Formula	Symmetry	Case	Method	Remark	Result
Al2Si2O7	C2/m	(010) surface, 8.1 Å film	HSE06	-	avg. NN distance rNN 1.660 Å; separation of the film's two opposite outermost atomic planes 6.883 Å; shortest interatomic contact 1.607 Å
PdAu3Cu2Sn8	Pm	-	HSE12s	doubtful: it includes the strain energy of another functional's geometry	ΔE_mix vs. R-3m Pd2CuSn4 and R-3m Au2CuSn4 -2.480 meV/atom
LiTiSi2O6	C2/c	-	HSE06	-	maximum spin magnetic moment on a single atom 0.764 μ_B
Cu2B2S2TeSe	C2	-	HSE03+SOC	-	CBM effective mass 0.39 m_0
TlInF3	C2/m	(110) surface, 12.5 Å film	HSE06	-	calculated Eg 3.46 eV
trigonal BeCdSSe	#156	-	mTASK	-	CBM effective mass 0.25 m_0
delafossite CuInO2	#166	Al(In) defect, 1 in 7	HSE06	-	calculated maximum bandgap in the neighbourhood of the Fermi energy 1.860 eV; calculated HOMO-LUMO gap 1.860 eV
rhombohedral CdZnSeTe	#160	-	HISS	-	calculated maximum bandgap in the neighbourhood of the Fermi energy 1.091 eV; calculated HOMO-LUMO gap 1.091 eV
monoclinic VPt2Se4Te2	#12	Cu(i)^0 defect, 27-atom cell	HSE06+D3(BJ)	-	DOS within ~0.4 eV of EF 0.168 states/eV per atom; spin polarization near EF 8.13 %; M_tot per cell 5.763 μ_B; maximum spin magnetic moment on a single atom 1.879 μ_B
orthorhombic YScGe2	#26	-	r2SCAN	-	V/N 21.0 Å^3/atom
tetragonal Hg8SeTe7	#111	Sb(Te) defect (site 2 of 4), 1 in 14	HSE06	-	calculated HOMO-LUMO gap 0.000 eV
trigonal Ba3ZrTi2O9	#164	Zr(Ba)^0 defect (site 2 of 2), 30-atom cell, from the pure elements	LDA	doubtful: it includes the strain energy of another functional's geometry	formation energy E_f 4.56 eV
trigonal K2SrPbGe2O7	#143	-	r2SCAN	doubtful: the cell and its end members may not have kept one structure	ΔE_mix vs. P-3 K2Pb2Ge2O7 and P-3 K2Sr2Ge2O7 2.770 meV/atom
trigonal BaScV2O8	#164	v(O)^0 defect (1-fold site), 36-atom cell, from the pure elements	PBEsol	doubtful	formation energy E_f -1.43 eV
Sn6CGe5	P1	In substituting for Sn (site 6 of 6), 1 in 12	r2SCAN	-	DOS within ~0.4 eV of EF 0.156 states/eV per atom
rhombohedral perovskite KNbO3	-	Ta(K) defect, 1 in 7	r2SCAN	doubtful: the result may have an error that comes from the set-up or the analysis	average nearest-neighbor distance at the 12-coordinate dopant site 2.734 Å
orthorhombic CaCuO2	#63	V(Ca)^0 defect, 32-atom cell, from the pure elements	PET-MAD-S 1.6 (machine-learned potential)	-	formation energy E_f 5.95 eV
rhombohedral ScAgSe2	#160	Se(i)^0 defect, 28-atom cell	r2SCAN	-	calculated maximum bandgap in the neighbourhood of the Fermi energy 1.204 eV; calculated HOMO-LUMO gap 1.204 eV
tetragonal Hf4Ir3Cu	#139	Zr(Hf) defect, 5% Zr	r2SCAN	-	lattice constant a 4.645 Å; lattice constant c 12.95 Å; average nearest-neighbor distance at the 14-coordinate dopant site 3.040 Å; volume change per atom 0.227 %
rhombohedral KBr3	#166	V(Br)^0 defect (4-fold site), 32-atom cell, Br-rich	PET-OMat-S (machine-learned potential)	-	formation energy E_f 1.36 eV
tetragonal Li2RaSnSe4	#121	(100) surface, 10.7 Å film	PBEsol	-	ionisation energy 5.91 eV
GaAlS3	-	V(S)^0 defect (next to 2 Al and 1 Ga) in a sheet, 20-atom cell	HSE12s	doubtful	electron affinity (EA) 3.91 eV
monoclinic Ti3Fe5RuSi2Ge	#8	-	BEEF-vdW	doubtful: the gap is so narrow that the bands may be inverted	harmonic average of the effective mass of holes over crystal directions 0.313 m_0
trigonal In4P3As	#156	Si(As) defect (site 1 of 2), 1 in 6	r2SCAN	-	substitution energy 1.79 eV
tetragonal Mg2AgGaTe4	#121	Al(Ga) defect, 1 in 4	r2SCAN	-	lattice constant a 6.434 Å; lattice constant c 12.46 Å; average nearest-neighbor distance at the 4-coordinate dopant site 2.631 Å; volume change per atom 0.079 %
tetragonal InAl2NP2	#119	V(N)^0 defect, 30-atom cell, from the pure elements	PBEsol	-	formation energy E_f 2.97 eV
TaAu	-	slab cut parallel to the (101) plane, about 8 Å thick ({221} on the underlying cubic axes)	r2SCAN	-	E_vac − EF 4.29 eV
triclinic TaW3S5Se3	#1	V(S)^0 defect (site 2 of 5), 24-atom cell	HSE06+D3(BJ)	doubtful: the average over energy may be far from the value at the Fermi level itself, and can even change the other way	DOS within ~0.4 eV of EF 0.089 states/eV per atom
EuGe2-type BaSi2	-	Ta(Ba) defect, 1 in 9	r2SCAN+SOC	-	DOS within ~0.4 eV of EF 0.398 states/eV per atom
Nb2S3	C2/m	-	LDA	-	DOS within ~0.4 eV of EF 0.422 states/eV per atom
monoclinic NiCo2Se4	#12	(010) surface, 3.5 Å film	optPBE-vdW	-	E_vac − EF 4.84 eV
CrMnAl2	P4mm	-	r2SCAN	-	V/N 12.4 Å^3/atom